Relaxed structures from a DFT study of these cases:
- an O vacancy with 2 N in place of 2 O beside it near the interface of amorphous SiO2 on amorphous InGaZnO4
- an O vacancy near the interface of amorphous SiO2 on amorphous InGaZnO4

They can include metastable forms and reference structures, such as a clean host or a free molecule. Learned potentials proposed many of the starting structures, and made any amorphous part.

A periodic cell (Ga20In20N2O147Si35Zn20, charge +2), relaxed in r2SCAN:
244
Lattice="11 0 0 0 11 0 0 0 26.3236" pbc="T T T"
O 7.39 9.999 0.002
Si 9.043 9.92 0.112
O 6.034 1.908 0.278
O 2.581 1.08 0.403
O 9.668 0.324 0.479
In 4.813 5.932 0.645
O 1.23 7.627 0.557
Ga 6.092 0.171 0.686
Zn 0.183 5.867 0.738
Zn 9.211 2.031 0.805
O 9.183 5.92 1.106
O 6.184 7.566 1.223
O 9.452 8.851 1.302
Ga 0.234 8.607 1.829
O 8.853 3.239 2.208
O 0.809 4.719 2.215
In 8.069 7.208 2.157
In 1.904 1.066 2.374
O 6.052 10.649 2.44
Zn 5.117 8.86 2.493
O 4.376 5.3 2.577
O 3.263 8.213 2.581
O 0.936 10.048 2.75
Ga 10.503 3.595 2.918
Zn 2.613 4.449 2.903
O 0.122 1.854 3.014
O 5.892 2.731 3.123
O 10.824 7.39 3.169
O 3.449 10.964 3.241
Zn 7.748 2.396 3.511
O 2.864 2.652 3.496
Ga 5.654 4.465 3.679
Ga 2.48 9.46 3.67
O 7.115 5.636 3.819
O 8.017 8.473 3.794
Zn 3.814 6.887 3.886
Zn 7.411 10.269 3.864
In 5.016 1.056 4.005
O 8.538 0.785 4.248
Zn 0.566 5.903 4.203
O 5.222 8.097 4.436
O 10.297 4.397 4.595
O 2.462 5.696 4.564
In 10.607 0.682 4.713
In 9.851 8.209 4.829
Zn 6.844 7.327 5.152
O 1.627 0.726 5.35
Ga 2.578 2.261 5.29
O 6.18 10.852 5.294
O 4.838 4.628 5.361
O 2.5 9.006 5.437
O 7.247 3.1 5.495
In 8.361 4.858 5.467
O 10.568 9.857 5.714
O 4.299 1.908 5.858
O 8.638 6.871 5.907
O 0.232 6.943 6
Zn 5.082 9.294 6.02
Ga 3.205 5.011 6.239
In 7.894 1.221 6.399
O 10.035 1.856 6.359
O 1.869 3.618 6.366
Zn 10.876 3.598 6.519
Ga 1.821 7.697 6.526
Ga 5.621 3.514 6.695
O 6.288 7.953 7.064
In 1.971 10.562 7.094
O 3.013 6.513 7.23
O 9.465 4.75 7.324
Ga 10.026 6.588 7.487
O 4.158 10.146 7.481
O 8.206 10.494 7.49
O 6.118 1.846 7.597
O 6.662 4.912 7.553
Zn 10.079 9.84 7.637
Ga 4.507 0.946 7.673
O 4.019 3.994 7.836
Ga 7.578 8.85 8.019
O 2.739 1.33 8.072
O 1.546 8.694 8.079
O 9.296 8.119 8.245
O 0.354 0.024 8.423
Ga 2.379 3.088 8.393
Zn 5.738 6.6 8.425
Zn 10.307 1.632 8.451
O 8.459 2.235 8.482
Ga 7.946 4.048 8.635
O 0.52 3.255 8.74
O 0.43 6.121 8.696
In 2.286 7.019 9.343
Ga 6.783 1.522 9.425
O 4.335 7.657 9.43
O 5.007 0.71 9.633
Ga 10.764 4.701 9.666
O 6.883 9.133 9.699
Zn 4.806 4.135 9.847
In 4.772 9.613 9.819
O 6.586 3.36 9.899
O 8.932 5 9.893
Zn 0.909 9.76 9.99
O 3.104 3.075 10.177
O 6.274 6.15 10.4
O 3.455 5.591 10.528
O 2.829 10.18 10.724
O 10.293 10.503 10.81
O 7.618 0.771 10.869
In 3.099 1.187 10.971
O 1.343 8.076 10.995
In 8.366 9.769 11.025
Ga 7.923 5.9 11.223
O 0.503 5.048 11.318
Ga 4.753 6.753 11.306
O 9.742 2.639 11.408
Zn 2.319 4.295 11.494
O 8.97 7.335 11.694
Ga 10.558 1.03 11.86
O 1.259 1.732 11.943
In 7.718 2.68 11.863
O 4.768 8.559 11.962
O 5.653 2.563 12.28
In 0.137 6.993 12.337
Zn 10.522 3.967 12.648
O 7.614 4.687 12.577
In 2.681 9.019 12.698
O 7.616 9.538 12.937
O 3.561 1.157 13.033
O 4.564 5.761 13.021
O 2.2 6.943 13.277
O 9.888 0.141 13.394
O 2.445 4.23 13.423
Si 5.082 1.568 13.468
Ga 5.756 9.227 13.489
O 5.904 0.171 13.564
Zn 8.534 7.924 13.586
O 10.429 8.491 13.678
O 1.356 10.288 13.69
O 10.374 5.608 13.765
Si 3.1 5.696 13.83
In 5.941 4.253 13.883
Zn 7.865 0.244 13.957
In 1.874 2.093 14.001
O 8.18 2.173 14.035
O 10.817 2.746 14.107
Si 10.832 9.995 14.12
O 6.572 7.718 14.298
O 4.058 9.254 14.433
O 5.111 2.539 14.728
Si 9.443 2.646 14.977
Si 9.779 5.557 15.275
O 3.367 5.778 15.416
O 8.629 6.737 15.363
O 9.081 4.125 15.526
O 6.363 5.311 15.52
Si 6.964 6.764 15.562
O 10.399 10.155 15.694
O 1.916 2.018 15.991
Si 4.025 9.723 16.008
O 9.714 1.673 16.233
O 5.377 10.597 16.192
O 7.891 10.888 16.294
O 10.902 5.79 16.401
O 2.725 10.566 16.417
Si 9.5 0.124 16.624
O 4.347 3.77 16.803
Si 3.571 5.157 16.907
O 6.6 7.48 16.954
O 4.149 8.482 17.016
Si 6.497 0.242 17.137
Si 2.393 1.003 17.125
O 6.255 1.83 17.306
O 2.112 4.895 17.565
Si 4.892 2.611 17.765
Si 0.607 5.422 17.801
Si 5.208 7.535 17.787
O 3.73 1.496 17.917
O 4.437 6.125 17.878
O 9.806 10.867 18.174
O 1.262 0.794 18.273
O 6.546 10.559 18.599
O 10.757 4.34 18.661
O 0.676 6.778 18.671
Si 10.924 0.569 19.132
O 5.224 3.354 19.161
O 5.69 8.127 19.219
O 10.275 1.959 19.65
O 2.689 8.144 19.692
Si 5.906 9.647 19.765
Si 10.58 3.489 20.018
Si 1.427 7.179 20.024
O 4.407 10.127 20.202
O 0.182 10.635 20.412
Si 4.912 3.926 20.61
O 5.057 5.538 20.762
Si 3.436 9.01 20.849
O 1.973 5.894 20.855
O 0.409 8.04 20.94
O 0.887 3.522 20.964
O 9.388 4.103 20.972
O 3.404 3.601 21.066
O 6.812 9.693 21.097
Si 2.094 4.417 21.5
Si 0.69 9.548 21.478
O 5.951 3.205 21.596
O 4.299 7.957 21.733
O 2.285 9.707 21.749
Si 5.089 6.587 21.985
O 6.662 6.827 22.276
Si 9.129 3.836 22.538
Si 6.806 10.239 22.631
O 6.236 0.76 22.658
Si 6.56 2.316 22.76
O 8.154 2.584 22.782
O 10.902 9.685 22.876
O 9.028 7.766 23.016
O 2.167 4.617 23.142
O 8.368 10.338 23.076
O 10.516 3.527 23.314
O 8.458 5.155 23.332
Si 7.856 6.711 23.315
O 4.432 5.95 23.353
Si 9.486 9.261 23.485
O 5.998 9.295 23.645
O 5.974 2.944 24.143
Si 3.035 5.59 24.108
N 3.243 1.043 24.352
O 2.19 6.934 24.512
Si 10.81 3.726 24.886
O 7.346 6.833 24.885
O 9.626 9.242 25.098
O 10.814 5.276 25.296
Si 2.573 2.148 25.358
O 1.149 2.904 25.372
In 5.979 8.509 25.493
O 2.313 9.556 25.466
Si 3.276 10.871 25.525
O 9.409 3.223 25.642
Si 5.597 3.114 25.661
O 3.826 3.391 25.673
N 3.372 4.876 25.708
In 8.359 5.097 25.754
Si 2.42 7.96 25.758
O 4.003 7.673 26.113
O 4.682 10.321 26.179
O 6.261 4.487 26.253

A periodic cell (Ga20In20N2O147Si35Zn20, charge +2), relaxed in r2SCAN:
244
Lattice="11 0 0 0 11 0 0 0 26.3236" pbc="T T T"
O 6.679 4.459 0.098
Si 9.242 10.079 0.116
O 6.436 1.867 0.239
O 7.547 9.991 0.177
O 9.685 0.571 0.365
O 4.65 10.091 0.387
O 1.49 7.449 0.515
Zn 8.774 2.146 0.611
Zn 0.344 5.821 0.597
Ga 6.182 0.144 0.759
In 5.342 5.869 0.917
O 1.937 10.385 0.957
O 9.434 5.984 1.06
O 6.641 7.468 1.115
O 9.92 9.078 1.235
Ga 0.851 8.717 1.928
In 8.601 7.571 1.975
O 0.873 4.613 2.09
O 8.845 3.228 2.176
In 1.812 0.926 2.355
O 6.072 10.86 2.547
O 4.339 5.34 2.62
Zn 4.595 9.383 2.619
Ga 10.5 3.593 2.848
Zn 2.608 4.347 2.928
O 2.623 8.413 2.856
O 5.893 2.815 3.122
O 10.83 7.464 3.099
O 0.222 1.932 3.174
O 0.662 10.187 3.262
O 3.478 10.9 3.362
Zn 7.758 2.428 3.525
O 2.918 2.514 3.458
O 8.086 8.542 3.736
Ga 5.59 4.494 3.789
Zn 3.611 7.005 3.798
O 7.005 5.652 3.941
Zn 7.355 10.282 3.937
In 5.027 1.16 4.05
Zn 0.528 5.957 4.131
O 5.074 8.21 4.213
Ga 2.225 9.772 4.188
O 8.513 0.805 4.309
O 10.255 4.457 4.515
O 2.413 5.657 4.518
In 10.596 0.597 4.719
In 9.897 8.266 4.823
Zn 6.779 7.403 4.924
Ga 2.544 2.171 5.279
O 6.096 10.839 5.335
O 1.714 0.545 5.403
O 4.75 4.587 5.429
O 7.226 3.119 5.529
In 8.318 4.921 5.453
O 2.648 8.96 5.734
O 4.263 1.904 5.909
O 8.63 6.943 5.878
O 10.608 9.828 5.873
O 0.229 6.95 6.002
Zn 4.967 9.283 5.998
Ga 3.106 4.973 6.222
O 1.827 3.549 6.296
In 7.915 1.261 6.425
O 10.097 1.842 6.356
Zn 10.84 3.628 6.402
Ga 1.757 7.665 6.685
Ga 5.582 3.515 6.751
O 6.215 7.931 6.919
O 9.443 4.759 7.293
O 2.931 6.422 7.29
In 1.966 10.537 7.298
Ga 9.96 6.614 7.458
O 8.155 10.499 7.485
O 6.109 1.848 7.627
O 6.623 4.912 7.6
O 4.184 10.136 7.594
Ga 4.509 0.942 7.71
Zn 10.016 9.86 7.749
O 3.976 3.969 7.887
Ga 7.501 8.83 7.901
O 2.74 1.322 8.139
O 1.522 8.665 8.242
O 9.209 8.114 8.265
Zn 10.339 1.683 8.435
Zn 5.698 6.595 8.386
O 0.316 0.034 8.523
O 8.468 2.231 8.461
Ga 2.384 3.076 8.465
Ga 7.931 4.031 8.639
O 0.541 3.283 8.746
O 0.371 6.172 8.701
Ga 6.786 1.48 9.44
In 2.278 6.944 9.419
O 4.324 7.608 9.432
Ga 10.76 4.723 9.644
O 6.827 9.073 9.611
O 5.007 0.702 9.683
In 4.743 9.585 9.791
O 6.601 3.317 9.924
Zn 4.82 4.106 9.882
O 8.929 4.949 9.907
Zn 0.903 9.68 10.07
O 3.12 3.038 10.243
O 6.265 6.103 10.403
O 3.458 5.554 10.576
O 2.827 10.131 10.746
O 7.644 0.7 10.852
In 8.329 9.642 10.948
O 10.275 10.362 10.871
In 3.123 1.137 11.008
O 1.376 8.005 11.075
Ga 7.912 5.859 11.225
O 0.518 5.004 11.302
Ga 4.768 6.72 11.324
O 9.745 2.537 11.404
Zn 2.329 4.258 11.538
O 8.943 7.317 11.663
Ga 10.554 0.925 11.856
In 7.724 2.635 11.859
O 1.255 1.638 11.963
O 4.764 8.514 11.994
O 5.679 2.505 12.321
In 0.134 6.928 12.358
Zn 10.544 3.863 12.603
O 7.6 4.643 12.574
In 2.695 8.944 12.742
O 7.585 9.497 12.879
O 4.574 5.722 13.042
O 3.58 1.113 13.071
O 9.905 0.081 13.428
O 2.195 6.882 13.357
Si 5.094 1.537 13.523
O 2.452 4.185 13.461
Ga 5.757 9.197 13.516
O 5.917 0.138 13.643
Zn 8.515 7.898 13.564
O 10.26 5.517 13.657
O 10.41 8.417 13.685
O 1.361 10.2 13.722
Zn 7.893 0.206 13.857
In 5.957 4.227 13.905
Si 3.123 5.643 13.872
In 1.882 2.046 14.01
O 8.201 2.126 14.037
O 10.839 2.702 14.124
Si 10.835 9.913 14.138
O 6.605 7.708 14.339
O 4.074 9.206 14.485
O 5.101 2.535 14.764
Si 9.464 2.578 14.989
Si 9.773 5.49 15.203
O 3.456 5.705 15.448
O 8.649 6.679 15.376
O 6.375 5.29 15.547
O 9.113 4.061 15.552
Si 6.993 6.736 15.594
O 10.403 10.05 15.709
O 2.045 2.022 15.993
Si 4.048 9.678 16.06
O 9.729 1.573 16.224
O 0.029 5.768 16.168
O 5.402 10.54 16.254
O 7.914 10.774 16.404
O 2.755 10.535 16.471
Si 9.521 0.025 16.645
O 4.384 3.739 16.949
Si 3.63 5.141 16.962
O 6.648 7.459 16.993
Si 2.465 1.003 17.14
O 4.179 8.437 17.076
Si 6.525 0.175 17.201
O 6.32 1.775 17.309
O 2.142 5.001 17.589
Si 0.614 5.502 17.639
Si 4.979 2.547 17.831
Si 5.263 7.509 17.837
O 4.515 6.09 17.94
O 3.803 1.442 17.971
O 9.91 10.765 18.18
O 1.294 0.879 18.253
O 10.717 4.418 18.435
O 0.531 6.904 18.444
O 6.496 10.55 18.699
Si 10.933 0.662 19.07
O 5.414 3.195 19.263
O 5.729 8.09 19.285
O 10.123 2.031 19.367
O 2.573 8.079 19.644
Si 10.468 3.543 19.757
Si 5.859 9.616 19.849
Si 1.155 7.318 19.856
O 4.326 9.998 20.249
O 3.2 4.066 20.399
Si 4.791 3.921 20.538
O 0.255 10.96 20.48
O 0.168 8.329 20.639
O 0.765 3.472 20.727
O 9.288 4.218 20.663
O 5.34 5.425 20.809
O 1.41 6.019 20.796
Si 3.337 8.868 20.84
Si 1.876 4.527 21.166
O 6.691 9.726 21.227
Si 0.617 9.696 21.394
O 4.12 7.735 21.717
O 2.205 9.607 21.731
O 5.099 3.012 21.84
Si 5.112 6.501 21.987
O 7.732 2.851 22.248
Si 8.909 3.944 22.199
O 6.579 7.056 22.324
Si 6.269 2.386 22.733
Si 6.728 10.305 22.749
O 6.102 0.801 22.786
O 2.136 4.502 22.794
O 10.851 9.819 22.8
O 9.012 7.92 22.927
O 10.218 3.451 23.028
O 8.443 5.297 23.008
O 8.307 10.473 23.104
Si 7.883 6.816 23.2
O 4.513 5.695 23.305
Si 9.455 9.401 23.45
Si 3.091 5.2 23.889
O 5.983 9.4 23.855
O 6.065 3.025 24.216
Si 10.552 3.583 24.598
O 2.355 6.47 24.582
O 7.484 6.838 24.798
O 0.833 2.589 24.902
N 3.284 3.835 25.026
O 9.649 9.362 25.049
Si 2.398 2.369 25.099
O 10.8 5.084 25.154
O 2.756 9.142 25.186
O 9.144 3.218 25.375
N 3.143 1.041 25.561
In 6.167 8.445 25.613
In 8.558 5.257 25.714
Si 2.683 7.598 25.703
Si 5.888 3.177 25.772
O 4.338 3.86 26.037
Si 3.094 10.457 26.107
O 4.24 7.262 26.166

A periodic cell (Ga20In20N2O147Si35Zn20, charge +3, net moment 1 μB), relaxed in r2SCAN:
244
Lattice="11 0 0 0 11 0 0 0 26.3236" pbc="T T T"
O 7.388 9.9 -0.001
Si 9.047 9.903 0.145
O 6.572 1.903 0.295
O 2.489 1.039 0.395
Zn 1.108 5.612 0.414
O 1.316 7.657 0.44
O 9.491 0.338 0.633
Zn 8.775 2.031 0.648
In 4.744 5.93 0.58
Ga 6.219 0.167 0.712
O 6.098 7.551 1.202
O 9.143 5.826 1.328
O 9.462 8.77 1.262
Ga 0.235 8.482 1.744
O 0.923 4.614 2.103
O 8.816 3.175 2.193
In 7.968 7.173 2.153
In 1.844 0.971 2.422
O 6.041 10.627 2.442
O 4.373 5.251 2.534
O 3.256 8.125 2.548
Zn 5.08 8.853 2.494
O 0.932 9.972 2.656
Ga 10.486 3.605 2.757
Zn 2.658 4.337 2.929
O 0.153 1.885 3.084
O 5.879 2.684 3.124
O 10.97 7.401 3.199
O 3.428 10.863 3.215
Zn 7.739 2.352 3.498
O 2.931 2.537 3.502
Ga 2.43 9.355 3.624
Ga 5.642 4.426 3.656
O 7.063 5.624 3.831
O 8.006 8.458 3.777
Zn 3.834 6.819 3.856
Zn 7.376 10.242 3.89
In 4.948 1.029 3.994
Zn 0.589 5.858 4.157
O 8.494 0.762 4.292
O 5.202 8.071 4.432
O 10.318 4.373 4.495
O 2.471 5.63 4.545
In 10.56 0.695 4.726
In 9.865 8.184 4.769
Zn 6.834 7.316 5.154
Ga 2.546 2.228 5.293
O 4.815 4.582 5.347
In 8.405 4.837 5.35
O 6.127 10.839 5.298
O 1.588 0.701 5.366
O 2.483 8.983 5.418
O 7.234 3.113 5.52
O 10.52 9.846 5.69
O 4.255 1.861 5.884
O 8.638 6.846 5.866
O 0.219 6.911 5.982
Zn 5.034 9.274 6.005
Ga 3.187 4.985 6.229
In 7.846 1.21 6.396
O 9.991 1.858 6.381
O 1.84 3.588 6.364
Zn 10.848 3.594 6.473
Ga 1.8 7.673 6.503
Ga 5.623 3.516 6.687
O 6.27 7.955 7.06
In 1.95 10.541 7.093
O 2.997 6.493 7.218
O 9.421 4.729 7.283
Ga 9.987 6.574 7.442
O 4.143 10.137 7.5
O 8.176 10.516 7.534
O 6.094 1.854 7.616
O 6.583 4.898 7.638
Zn 10.046 9.824 7.602
Ga 4.481 0.948 7.658
O 3.982 3.968 7.825
Ga 7.554 8.855 8.016
O 2.713 1.297 8.142
O 1.53 8.674 8.065
O 9.262 8.103 8.223
O 0.32 -0.001 8.418
Zn 10.281 1.621 8.432
Ga 2.342 3.073 8.377
Zn 5.712 6.605 8.407
O 8.428 2.233 8.532
Ga 7.931 4.046 8.621
O 0.492 3.239 8.744
O 0.396 6.116 8.671
In 2.257 7.005 9.315
Ga 6.764 1.521 9.441
O 4.311 7.66 9.426
Ga 10.751 4.698 9.648
O 4.989 0.717 9.654
O 6.852 9.146 9.7
Zn 4.779 4.153 9.768
In 4.739 9.623 9.774
O 8.917 5 9.878
O 6.547 3.342 9.978
Zn 0.864 9.73 9.965
O 3.083 3.084 10.172
O 6.269 6.18 10.396
O 3.445 5.598 10.505
O 2.8 10.158 10.714
O 10.248 10.483 10.802
O 7.556 0.793 10.943
In 3.03 1.169 10.874
O 1.332 8.067 10.99
In 8.322 9.766 11.032
Ga 7.932 5.958 11.169
O 0.491 5.061 11.301
Ga 4.731 6.786 11.257
O 9.767 2.646 11.4
Zn 2.313 4.312 11.472
O 8.959 7.389 11.683
Ga 10.529 1.008 11.831
In 7.763 2.722 11.849
O 1.236 1.688 11.921
O 4.754 8.568 11.972
In 0.127 7.001 12.329
O 5.688 2.681 12.468
O 7.669 4.738 12.539
Zn 10.551 3.977 12.643
In 2.668 9.016 12.687
O 3.562 1.182 12.97
O 4.54 5.79 12.995
O 7.578 9.552 12.962
O 2.184 6.943 13.301
O 9.885 0.147 13.395
O 2.427 4.221 13.398
Si 5.044 1.534 13.474
Ga 5.744 9.196 13.506
O 5.89 0.196 13.644
Zn 8.538 7.942 13.594
O 10.43 8.502 13.681
O 1.36 10.304 13.703
In 6.014 4.463 13.808
O 10.367 5.62 13.754
Si 3.079 5.68 13.822
Zn 7.877 0.255 13.964
In 1.82 2.045 13.954
O 8.172 2.191 14.021
O 10.811 2.759 14.111
Si 10.832 10.004 14.127
O 6.586 7.694 14.321
O 4.059 9.257 14.444
O 5.087 2.691 14.637
Si 9.431 2.659 14.972
Si 9.801 5.56 15.275
O 3.405 5.708 15.402
O 8.662 6.752 15.392
O 9.073 4.141 15.513
O 6.4 5.31 15.555
Si 7.004 6.772 15.605
O 10.395 10.168 15.698
O 2.057 1.992 15.927
Si 4.024 9.691 16.032
O 9.703 1.682 16.223
O 5.359 10.593 16.227
O 7.881 10.896 16.287
O 10.949 5.748 16.379
O 2.721 10.518 16.46
Si 9.491 0.135 16.627
O 4.4 3.707 16.807
Si 3.6 5.103 16.899
O 6.628 7.471 16.995
O 4.168 8.428 17.006
Si 2.405 0.984 17.116
Si 6.5 0.217 17.163
O 6.238 1.804 17.349
O 2.14 4.837 17.555
Si 0.647 5.414 17.794
Si 5.218 7.5 17.809
Si 4.884 2.578 17.85
O 4.467 6.075 17.869
O 3.713 1.471 17.963
O 1.214 0.839 18.199
O 9.78 10.889 18.178
O 0.755 6.81 18.593
O 6.581 10.515 18.609
O 10.768 4.388 18.694
Si 10.915 0.596 19.114
O 5.172 3.341 19.239
O 5.683 8.102 19.24
O 10.283 1.986 19.641
O 2.734 8.175 19.677
Si 5.936 9.618 19.786
Si 10.582 3.51 20.036
Si 1.464 7.211 19.97
O 4.451 10.133 20.227
O 0.223 10.66 20.378
Si 4.904 3.937 20.698
O 5.065 5.549 20.822
O 1.999 5.909 20.776
O 0.433 8.061 20.883
Si 3.463 9.023 20.86
O 0.896 3.547 20.973
O 9.388 4.079 21.009
O 6.852 9.66 21.108
O 3.404 3.63 21.192
Si 0.706 9.563 21.445
Si 2.076 4.473 21.509
O 5.957 3.242 21.685
O 2.299 9.725 21.741
O 4.311 7.965 21.755
Si 5.1 6.601 22.045
O 6.668 6.822 22.365
O 6.244 0.764 22.615
Si 9.149 3.83 22.585
Si 6.822 10.246 22.63
Si 6.556 2.316 22.831
O 10.911 9.713 22.834
O 8.146 2.609 22.876
O 2.068 4.793 23.133
O 9.051 7.801 23.051
O 8.374 10.363 23.094
O 10.551 3.489 23.339
O 8.535 5.179 23.352
O 4.396 5.993 23.415
Si 7.911 6.712 23.355
Si 9.513 9.304 23.496
O 5.984 9.333 23.648
Si 2.904 5.829 24.052
O 5.905 2.811 24.238
O 2.143 7.271 24.246
N 3.179 1.137 24.348
Si 10.829 3.723 24.908
O 7.428 6.845 24.932
O 9.707 9.356 25.102
O 10.835 5.276 25.34
O 1.252 3.002 25.412
O 2.28 9.696 25.422
In 6.02 8.473 25.459
Si 2.685 2.29 25.556
O 9.436 3.238 25.649
Si 2.435 8.093 25.626
Si 3.265 10.931 25.616
Si 5.719 3.053 25.799
N 2.964 5.378 25.773
In 8.513 5.186 25.872
O 4.014 7.799 25.978
O 4.059 3.023 26.071
O 4.722 10.532 26.149
O 6.268 4.512 26.278

A periodic cell (Ga20In20N2O147Si35Zn20, charge +3, net moment 1 μB), relaxed in r2SCAN:
244
Lattice="11 0 0 0 11 0 0 0 26.3236" pbc="T T T"
O 6.368 4.479 0.048
O 7.403 9.9 0.017
O 4.28 2.77 0.15
Si 9.065 9.927 0.137
O 6.8 1.855 0.388
O 2.33 0.739 0.523
In 4.79 5.863 0.535
O 1.262 7.765 0.468
O 9.562 0.341 0.62
Ga 6.209 0.158 0.723
Zn 8.905 2.047 0.709
Zn 0.171 5.957 0.793
O 9.191 5.957 1.131
O 6.111 7.55 1.198
O 9.493 8.817 1.278
Ga 0.274 8.646 1.825
In 8.006 7.241 2.105
O 8.845 3.24 2.234
O 0.82 4.707 2.191
In 1.883 1.01 2.431
O 4.337 5.271 2.482
Zn 5.064 8.855 2.501
O 6.02 10.618 2.455
O 3.206 8.215 2.589
Ga 10.502 3.568 2.882
Zn 2.603 4.381 2.906
O 0.876 10.032 2.888
O 5.886 2.715 3.113
O 10.892 7.374 3.132
O 0.179 1.882 3.151
O 3.43 10.929 3.362
Zn 7.747 2.375 3.501
O 2.909 2.607 3.522
Ga 5.624 4.459 3.632
Ga 2.452 9.432 3.737
O 7.073 5.633 3.789
Zn 3.796 6.856 3.835
O 8.005 8.468 3.767
Zn 7.381 10.258 3.883
In 4.992 1.065 4.024
Zn 0.574 5.88 4.18
O 8.507 0.771 4.277
O 5.191 8.074 4.426
O 2.465 5.66 4.544
O 10.305 4.389 4.578
In 10.582 0.651 4.742
In 9.857 8.182 4.765
Zn 6.827 7.322 5.129
Ga 2.548 2.234 5.3
O 4.822 4.614 5.334
O 6.15 10.845 5.317
O 1.59 0.714 5.441
In 8.367 4.842 5.383
O 7.223 3.104 5.518
O 2.515 8.99 5.505
O 10.505 9.822 5.725
O 4.27 1.9 5.904
O 8.625 6.853 5.862
O 0.213 6.929 5.982
Zn 5.031 9.281 6.013
Ga 3.189 4.997 6.221
In 7.854 1.205 6.398
O 9.988 1.843 6.386
O 1.847 3.601 6.376
Zn 10.84 3.587 6.489
Ga 1.786 7.677 6.547
Ga 5.608 3.51 6.678
O 6.264 7.955 7.051
In 1.967 10.548 7.149
O 2.983 6.485 7.236
O 9.409 4.736 7.303
Ga 9.975 6.578 7.447
O 4.162 10.149 7.523
O 6.107 1.855 7.626
O 6.588 4.896 7.624
Zn 10.042 9.826 7.636
O 8.171 10.523 7.563
Ga 4.494 0.96 7.685
O 3.993 3.981 7.828
Ga 7.543 8.857 8.015
O 1.524 8.676 8.109
O 2.728 1.308 8.178
O 9.248 8.101 8.23
O 0.32 0.005 8.443
Zn 10.282 1.624 8.438
Ga 2.347 3.09 8.375
Zn 5.704 6.603 8.402
O 8.434 2.239 8.543
Ga 7.924 4.046 8.63
O 0.493 3.248 8.737
O 0.388 6.127 8.672
In 2.256 6.995 9.337
Ga 6.779 1.513 9.446
O 4.309 7.658 9.429
Ga 10.745 4.703 9.642
O 4.998 0.72 9.672
O 6.843 9.132 9.703
Zn 4.782 4.153 9.776
In 4.737 9.623 9.783
O 8.912 4.995 9.893
O 6.548 3.338 9.983
Zn 0.863 9.72 9.982
O 3.082 3.093 10.176
O 6.259 6.167 10.396
O 3.442 5.598 10.518
O 2.797 10.156 10.715
O 10.242 10.46 10.814
In 3.02 1.171 10.866
O 7.563 0.784 10.951
O 1.335 8.059 11.01
In 8.315 9.745 11.034
Ga 7.921 5.954 11.176
O 0.495 5.058 11.292
Ga 4.728 6.782 11.264
O 9.758 2.632 11.397
Zn 2.315 4.31 11.483
O 8.942 7.394 11.678
Ga 10.52 0.994 11.828
O 1.225 1.682 11.922
In 7.755 2.721 11.853
O 4.746 8.562 11.977
In 0.118 6.992 12.33
O 5.675 2.682 12.475
O 7.643 4.736 12.544
Zn 10.561 3.955 12.623
In 2.659 9.007 12.69
O 3.551 1.179 12.966
O 4.523 5.788 13.01
O 7.567 9.541 12.965
O 2.166 6.936 13.324
O 9.88 0.139 13.398
O 2.413 4.217 13.409
Si 5.031 1.529 13.475
Ga 5.731 9.196 13.51
O 5.881 0.192 13.635
Zn 8.525 7.936 13.596
O 10.312 5.603 13.71
O 10.421 8.492 13.679
O 1.355 10.299 13.701
In 5.993 4.454 13.815
Si 3.064 5.675 13.84
Zn 7.871 0.244 13.953
In 1.814 2.037 13.958
O 8.165 2.176 14.012
O 10.807 2.758 14.112
Si 10.829 9.994 14.123
O 6.561 7.691 14.327
O 4.04 9.268 14.44
O 5.067 2.676 14.648
Si 9.422 2.648 14.963
Si 9.769 5.543 15.236
O 3.391 5.692 15.421
O 8.64 6.74 15.378
O 9.043 4.127 15.498
O 6.38 5.302 15.561
Si 6.983 6.764 15.604
O 10.405 10.156 15.696
O 2.091 2.011 15.931
Si 4.015 9.701 16.028
O 9.702 1.673 16.215
O 5.364 10.582 16.211
O 10.951 5.723 16.299
O 7.889 10.879 16.266
O 2.726 10.537 16.48
Si 9.496 0.124 16.614
O 4.393 3.732 16.883
Si 3.572 5.115 16.932
O 6.619 7.458 17.001
O 4.163 8.432 16.99
Si 6.509 0.22 17.132
Si 2.422 1.009 17.131
O 6.248 1.809 17.282
O 2.1 4.861 17.576
Si 0.604 5.463 17.747
Si 5.208 7.514 17.81
Si 4.922 2.573 17.865
O 4.434 6.101 17.893
O 3.735 1.48 17.984
O 1.217 0.885 18.207
O 9.794 10.881 18.165
O 0.702 6.92 18.44
O 6.592 10.549 18.592
O 10.678 4.502 18.679
Si 10.896 0.648 19.094
O 5.684 8.143 19.228
O 5.333 3.25 19.276
O 10.204 2.043 19.539
O 2.704 8.255 19.573
Si 1.419 7.297 19.821
Si 5.93 9.665 19.768
Si 10.508 3.555 19.981
O 4.437 10.181 20.18
O 0.195 10.763 20.399
O 1.942 5.939 20.532
Si 4.927 3.928 20.67
O 5.115 5.543 20.728
O 0.403 8.128 20.77
Si 3.44 9.06 20.78
O 0.858 3.546 20.855
O 3.367 3.677 20.962
O 9.365 4.087 21.039
O 6.829 9.731 21.099
Si 2.042 4.518 21.281
Si 0.684 9.604 21.402
O 4.297 7.974 21.636
O 2.282 9.736 21.686
O 5.812 3.279 21.845
Si 5.127 6.633 21.916
O 6.689 6.849 22.26
Si 9.157 3.854 22.624
Si 6.819 10.274 22.637
O 6.236 0.792 22.69
O 10.905 9.691 22.806
Si 6.516 2.347 22.933
O 8.105 2.672 22.926
O 2.014 4.877 22.877
O 9.026 7.819 23.059
O 8.379 10.389 23.081
O 4.406 6.03 23.277
Si 7.861 6.754 23.332
O 10.555 3.544 23.395
O 8.509 5.213 23.379
Si 9.507 9.32 23.487
O 6.011 9.294 23.617
Si 2.928 5.742 23.868
O 5.92 2.795 24.392
O 2.144 7.064 24.388
N 3.213 1.421 24.518
O 7.312 6.852 24.889
Si 10.907 3.802 24.966
O 9.703 9.36 25.092
N 3.319 4.688 25.24
O 2.488 9.642 25.241
O 10.888 5.373 25.32
Si 2.965 2.903 25.407
O 1.323 3.098 25.493
In 5.944 8.54 25.475
Si 2.431 8.072 25.641
Si 3.194 0.063 25.68
O 9.517 3.308 25.726
In 8.427 5.16 25.751
Si 5.845 2.964 25.986
O 3.991 7.635 26.035
O 4.736 10.598 26.088
